DFT results

r2SCAN meta-GGA gives AuSnIrSe3 (Cmcm) an average QTAIM charge of Au of -0.25 e, an average QTAIM charge of Sn of 1.04 e, an average QTAIM charge of Ir of 0.29 e and an average QTAIM charge of Se of -0.36 e.

r2SCAN meta-GGA predicts that TaNi3Zn2 (P4/mmm) has an average QTAIM charge of Ta of 0.88 e, an average QTAIM charge of Ni of -0.43 e and an average QTAIM charge of Zn of 0.21 e.

r2SCAN meta-GGA predicts that YScZn (P63/mmc) has an ε_2^inter(0.5 eV) of 59, an ε_2^inter(0.75 eV) of 41, an ε_2^inter(1 eV) of 54, an ε_2^inter(1.25 eV) of 30, an ε_2^inter(1.5 eV) of 19 and an ε_2^inter(2 eV) of 8.9.

r²SCAN shifted to the HSE06 gap + spin-orbit coupling gives Sr2AuP (Fm-3m) an absorption coefficient at 589 nm from direct transitions of 48 per μm and an ideal solar cell efficiency for a 0.5 μm thick absorber with direct absorption only of 25.9 %.

r²SCAN+rVV10 predicts that BaLaAgS3 (C2/m) has a shear modulus of 26.9 GPa, an E of 69.7 GPa, a transverse contraction ratio of 0.30, a volumetric mass density of 5.06 g/cc, a K of 56.2 GPa and a universal anisotropy of 0.34.

r2SCAN meta-GGA gives ScPd6Pt (P4/mmm) a calculated SOC-corrected band gap of 0.00 eV.

r2SCAN meta-GGA gives Na4MnNp3N8 (P-1) a cell volume per atom of 14 Å³ per atom.

r2SCAN meta-GGA gives Ta3V7Si6 (P-62m) a saturation magnetisation μ_0M_s of 0.17 T and a DOS spin polarization at E_F of 13 %.